Computed values

We ran HSE06 on the (100) GaPtLa$_2$ surface (space group #11) (5.7 Å film) (remark: doubtful: it includes the strain energy of another functional's geometry) and found that its surface energy σ is 0.75 J/m2.

When Cu$_5$Ni (space group #164) is calculated with HSE06, the calculated energy band gap is 0.00 eV.

When substitutional Au on the Pt site (Au$_{Pt}$) in CuPtZr$_4$ (space group #123) (1 in 4) is calculated with HSE03, the electronic density of states near the Fermi level (within about 0.4 eV) is 0.572 states/eV per atom.

We ran HSE06 on KAsS$_3$ (space group #1) and found that its lattice parameter a is 4.612 Å, its cell parameter along the b axis is 7.904 Å and its lattice parameter c is 7.818 Å.

We ran HSE06 on the (11-20) CuSr$_2$O$_2$Br surface (space group #166) (8.0 Å film) and found that its calculated energy band gap is 3.00 eV.

We ran PBEsol on Pb$_2$Ge$_8$SeS$_3$Te$_6$ (space group #8) and found that its mean atomic volume is 24.9 Å³/atom.

We ran LDA+U on the (010) dicopper trioxide surface (space group #43) (8.9 Å film) and found that its E$_{vac}$ − E$_{VBM}$ is 7.24 eV.

When P substituting for C in Mn3SnC (space group Pm-3m) (1 in 8) is calculated with r2SCAN (remark: doubtful), the net spin magnetization integrated over the cell is 88.01 Bohr magnetons.

We ran r2SCAN+D3(BJ)-ATM on the (010) PdV$_4$ surface (space group #69) (8.5 Å film) and found that its surface energy σ is 2.65 J/m2.

We ran r2SCAN on a neutral interstitial H atom (H$_{i}$) in Zn$_8$CdMgTe$_{10}$ (space group #1) (40-atom cell) and found that its max. displacement of host atoms is 0.069 Å.

When PdRb$_2$SSe (space group #44) is calculated with r2SCAN+rVV10, the calculated smallest valence-to-conduction band gap at the same k-point is 1.718 eV.

When CaLiAs (space group #129) is calculated with HSE06, the lattice parameter a is 4.246 Å, the lattice parameter c is 6.906 Å, the density ρ is 3.253 g/cm³, the average nearest-neighbour interatomic distance is 2.780 Å and the smallest interatomic separation is 2.660 Å.

When substitutional As on the O site (As$_{O}$) (site 3 of 3) in ZrSi$_2$O$_6$ (space group #15) (1 in 24) is calculated with MACE-MPA-0+D3(BJ) (machine-learned potential), the energy of substitution is 6.45 eV.

We ran HISS on Al$_3$NiCo$_2$ (space group #156) and found that its electronic density of states near the Fermi level (within about 0.2 eV) is 0.244 states/eV per atom, its spin polarization around the Fermi energy is 29.10 % and its largest local magnetic moment (spin contribution) is 1.996 Bohr magnetons.

We ran HSE06 on the (010) HgAg$_2$SiSe$_3$Te surface (space group #8) (16.7 Å film) and found that its calculated energy band gap is 1.47 eV.

When the (001) surface of SrHN (space group Cmcm) (13.6 Å film) is calculated with HISS, the E$_{vac}$ − E$_{VBM}$ is 3.55 eV.